DFT results

[DFT (r2SCAN)] a-InGaZnO4 model prepared by cooling at 270 K/ps, In atom (bonded to 5 O; to 6 O without the defect; 2.58 Å from the defect) at an O vacancy (charge +2; the missing O was bonded to 1 In and 3 Zn; nearest metals Zn at 1.9 Å, Zn at 2.1 Å, In at 2.6 Å, Zn at 2.9 Å and Ga at 3.3 Å) (remark: not checked against measurements; a learned potential made the glass; includes a lasting rearrangement of the glass; without the cell's charged background, about 0.2 eV higher per unit of positive charge; with the core hole its sign may differ): initial-state chemical shift of the In 1s binding energy from its mean in the defect-free film = -0.27 eV, initial-state ΔBE(In 1s) vs. the same atom without the defect = 0.10 eV